Calculated properties

r²SCAN predicts that wolframite-type GaTaO4 [P2/c] has a shear modulus of 95 GPa and a Young's modulus of 250 GPa.